First-principles data

bare Al(111) surface, ordered monolayer of the phosphonic acid C10H6F17O3P (R-PO(OH)2 → RPO3* + H2, R = 1H,1H,2H,2H-perfluorodecyl), molecular coverage 2.9 nm⁻², 1 per periodic cell by r2SCAN+rVV10 on rev-vdW-DF2 geometries (remark: not checked against measurements) → Φ_bare 4.13 eV